Calculated properties

The (010) surface of VMo4 (C2/m) (4.4 Å film) was studied in HSE06, where its electronic density of states near the Fermi level (within about 0.2 eV) equals 0.822 states/eV per atom.

Within r2SCAN, Mo3Rh5 (Amm2, orthorhombic) is found to have an a of 4.372 angstrom, a lattice parameter b of 5.457 angstrom and a cell parameter along the c axis of 9.550 angstrom.

An atomically thin sheet of Ca2SCl2 (R-3m, rhombohedral) (1 layer) was studied in r2SCAN+D4, where its IP equals 7.4 eV.

Within PBEsol, the (0001) surface of Ta2Co3Au2 (R-3m) (19.9 Å film) (remark: doubtful: the cells may be in different spin or electronic states, so their differences needn't come from the stated change) is found to have an E_surf of 1.5 J m-2.

Pt2Ni3Sn4 (P3m1, trigonal) was studied in HSE06 (remark: doubtful: it includes the strain energy of another functional's geometry), where its E_form equals -0.4 eV per atom.

CdGePAs (I2_12_12_1, orthorhombic) was studied in r2SCAN, where its volumetric mass density equals 5.073 g/cm^3, its avg. NN distance r_NN equals 2.428 angstrom, its a equals 5.824 angstrom, its lattice parameter b equals 5.905 angstrom, its cell parameter along the c axis equals 11.08 angstrom and its mean bond length at the Ge site for 4-fold coordination equals 2.391 angstrom.

Ca2Rh(1 1 1) surface (Fm-3m, cubic) (3.9 Å film) was studied in optB86b-vdW, where its electron work function equals 2.8 eV.

Fe3Co2Ni3 (P4mm, tetragonal) was studied in HSE06, where its net magnetic moment μ equals 1.8 μ_B/atom.

Within vdW-DF2, Sb substituting for Ge in Y3Al4Ge2 (P31m) (1 in 6) is found to have an electronic density of states near the Fermi level (within about 0.4 eV) of 0.441 states/eV per atom.

Within sX-LDA, Nb-site Ta (site 5 of 5) in Nb2AsP (C2, monoclinic) (1 in 16) (remark: doubtful: the k-points may have missed a band edge, or a crossing of bands) is found to have a computed energy gap between occupied and unoccupied states of 0.187 eV.

A neutral Ni vacancy (site 1 of 3) in Ni3Si (I4/mmm) (32-atom cell, Ni-rich) was studied in PBEsol, where its E_f equals 1.5 eV.

Within LDA, theta-Al2O3 (C2/m) is found to have a computed largest E_g near the Fermi energy of 4.575 eV and a computed energy gap between occupied and unoccupied states of 4.575 eV. In the lab, it shows a band gap of 7.4 eV (θ).